{"formula": "Fm-3m RbBr(110) on Pnma CaZrO3(001)", "xc": "r²SCAN+rVV10 with HSE06 band edges", "valence offset (film less substrate) [eV]": -0.304, "conduction offset (film less substrate) [eV]": -0.577}
{"formula": "R-3 ZnPdF6(0001) on P63/mmc AgCoO2(0001)", "xc": "r²SCAN+rVV10 with HSE06 band edges", "valence offset (film less substrate) [eV]": -1.89, "conduction offset (film less substrate) [eV]": -0.780}
{"formula": "AgLaOS (001)/rhombohedral BaTiO3 (11-20)", "xc": "r²SCAN+rVV10 with HSE06 band edges", "valence offset (film less substrate) [eV]": 2.35, "conduction offset (film less substrate) [eV]": 1.08}
{"formula": "La2SiO5 (10-1)/RuSb2 (010)", "xc": "r²SCAN+rVV10 with HSE06 band edges", "valence offset (film less substrate) [eV]": -2.52, "conduction offset (film less substrate) [eV]": 3.20}
{"formula": "Pm-3m SrTiO3(100) on P63/mmc MoSe2(0001)", "xc": "r²SCAN+rVV10 with HSE06 band edges", "valence offset (film less substrate) [eV]": -1.41, "conduction offset (film less substrate) [eV]": 0.527}
{"formula": "RbBr (100)/Bi2MgO6 (100)", "xc": "r²SCAN+rVV10 with HSE06 band edges", "valence offset (film less substrate) [eV]": 0.465, "conduction offset (film less substrate) [eV]": 4.76}
{"formula": "Na3Sb (0001)/MoSe2 (0001)", "xc": "r²SCAN+rVV10 with HSE06 band edges", "valence offset (film less substrate) [eV]": 1.14, "conduction offset (film less substrate) [eV]": 0.629}
{"formula": "CaCN2 (01-12)/tetragonal HfO2 (100), lattice match 2", "xc": "r²SCAN+rVV10 with HSE06 band edges", "valence offset (film less substrate) [eV]": 1.41, "conduction offset (film less substrate) [eV]": -0.0403}
{"formula": "Pnma CaSnO3(100) on F-43m SiC(110)", "xc": "r²SCAN+rVV10 with HSE06 band edges", "valence offset (film less substrate) [eV]": -2.41, "conduction offset (film less substrate) [eV]": -0.423}
{"formula": "CuAlS2 (101)/ZnO (11-20)", "xc": "r²SCAN+rVV10 with HSE06 band edges", "valence offset (film less substrate) [eV]": 1.19, "conduction offset (film less substrate) [eV]": 1.80}
{"formula": "Fm-3m GeTe(100) on Pnma MoO3(100)", "xc": "r²SCAN+rVV10 with HSE06 band edges", "valence offset (film less substrate) [eV]": 3.20, "conduction offset (film less substrate) [eV]": 0.274}
{"formula": "Fm-3m NaCl(100) on Fd-3m Si(111), fit 4", "xc": "r²SCAN+rVV10 with HSE06 band edges", "valence offset (film less substrate) [eV]": -4.24, "conduction offset (film less substrate) [eV]": 1.33}
{"formula": "perovskite CaSnO3 (010)/Si (110)", "xc": "r²SCAN+rVV10 with HSE06 band edges", "valence offset (film less substrate) [eV]": -2.97, "conduction offset (film less substrate) [eV]": 0.125}
{"formula": "Cmc21 SrBi2Ta2O9(100) on C2/m Al2O3(100)", "xc": "r²SCAN+rVV10 with HSE06 band edges", "valence offset (film less substrate) [eV]": -0.255, "conduction offset (film less substrate) [eV]": -3.16}
{"formula": "rhombohedral CuAlO2 (01-12)/BaSnO3 (100)", "xc": "r²SCAN+rVV10 with HSE06 band edges", "valence offset (film less substrate) [eV]": 1.93, "conduction offset (film less substrate) [eV]": 2.84}
{"formula": "ZnGa2O4 (111)/6H SiC (0001)B", "xc": "r²SCAN+rVV10 with HSE06 band edges", "valence offset (film less substrate) [eV]": -3.91, "conduction offset (film less substrate) [eV]": -2.41}